Calculated properties

r²SCAN predicts that Rb2BaZn2S4 in C2/m has a lowest optical phonon frequency at Γ (imaginary shown as negative) of 46.32 cm^-1.

r²SCAN predicts that an isolated sheet of SnMgSSe (+0.75% biaxial strain in its plane) has a lowest optical phonon frequency at Γ (imaginary shown as negative) of 32.49 cm^-1.

LDA+SOC predicts that orthorhombic Pu in Fddd (remark: doubtful: it relaxed to a cell whose proportions differ from the given one's by over 8%) has a lowest optical phonon frequency at Γ (imaginary shown as negative) of 147.5 cm^-1.

SevenNet-l3i5 (machine-learned potential) predicts that tetragonal Mg₄MnPd₅ in P4/mmm (remark: not the ground state) has a lowest optical phonon frequency at Γ (imaginary shown as negative) of 41.77 cm^-1.

PET-OMat-S (machine-learned potential) predicts that cubic Al₂Si₂O₇ in Fd3̄m has a lowest optical phonon frequency at Γ (imaginary shown as negative) of -191.2 cm^-1.

PET-OMat-S (machine-learned potential) gives tetragonal Fe₃MnNi₁₂ in P4/mmm a lowest optical phonon frequency at Γ (imaginary shown as negative) of 87.74 cm^-1.

PBEsol predicts that YScO4 in Cm has a lowest optical phonon frequency at Γ (imaginary shown as negative) of 163.9 cm^-1.

vdW-DF-cx gives trigonal Sr₂SH₂ in P3̄m1 a lowest optical phonon frequency at Γ (imaginary shown as negative) of 100.9 cm^-1.

rVV10 predicts that α-tetrathiafulvalene (C₆H₄S₄) has a lowest optical phonon frequency at Γ (imaginary shown as negative) of 40.46 cm^-1.

PBEsol gives FeCo2Pd in P3m1 a lowest optical phonon frequency at Γ (imaginary shown as negative) of 49.96 cm^-1.

r²SCAN predicts that trigonal CsRbPdSi₂ in P3m1 has a lowest optical phonon frequency at Γ (imaginary shown as negative) of 19.14 cm^-1.

PET-MAD-S 1.6 (machine-learned potential) gives Na2ScBiSe2S2 in P2/m a lowest optical phonon frequency at Γ (imaginary shown as negative) of 53.35 cm^-1.